single oxygen vacancy near the interface between (100)-oriented orthorhombic HfO2 and the amorphous SiO2 beneath it, 5.0 Å into the amorphous SiO2 from interface 1, total charge 0, reaction: Si-Si + a free H atom → Si• + H-Si, or a bridge of H by HSE06 (remark: one path at one site in one model; an end point may not be fully relaxed; may include a change elsewhere in the stack; more than one step, with one saddle converged; not checked against measurements) → transition-state energy referenced to the bare neutral site and an isolated H atom 0.09 eV